DFT results

Task: estimate the LAK on r2SCAN geometries result for an O atom (bonded to 3 In and 1 Zn; 3.05 Å from the defect) at an O vacancy holding one H (charge +1; as H on metal; the missing O was bonded to 3 In and 1 Ga; nearest metals Ga at 1.9 Å, In at 2.3 Å, In at 2.4 Å, In at 2.5 Å and In at 3.0 Å) in underdense amorphous InGaZnO4 of density 5.53 g/cm³ (remark: such values missed their lab check; a learned potential made the glass).
Answer: quadrupole coupling C_Q of ¹⁷O -1.15 MHz